Simulation summary

Q: What does r2SCAN+rVV10 give for copper at the hafnium position (Cu_Hf) in 1T-HfS₂ (remark: the spin is unsure)?
A: The unpaired electron count at charge +1 is 0.0, the unpaired electron count at charge 0 is 1 and the Cu local moment for q = 0 (PAW sphere) is 0.23 μB.

Task: estimate the r²SCAN result for Ca on In's site in InAlP2 in P-4m2.
Answer: unpaired electron count at charge 0 1 and unpaired electron count at charge -1 0.0

Q: What does r²SCAN give for Li on Al's site in InAl3As4 in P-43m (an ordered alloy) (remark: the spin is unsure)?
A: The unpaired electron count at charge 0 is 2, the unpaired electron count at charge -1 is 1, the unpaired electron count at charge -2 is 0.0 and the Li local moment for q = 0 (PAW sphere) is 0.03 μB.

Task: estimate the r²SCAN result for a platinum interstitial (Ptᵢ) in cubic Dy₂O₃ (remark: the spin is unsure; a lower state may be missing; 4f moments left out).
Answer: unpaired electron count at charge +4 0.0, unpaired electron count at charge +3 1, unpaired electron count at charge +2 0.0, unpaired electron count at charge 0 0.0, unpaired electron count at charge -2 0.0 and Pt local moment for q = +3 (PAW sphere) 0.49 μB